First-principles data

cubic LiRh$_2$Sn (Fm$\bar{3}$m) / HSE06 / formation energy from the elements -0.76 eV/atom
orthorhombic AuLa$_2$PtZn$_4$ (Amm2) / PBEsol / volume 19.5 A^3/atom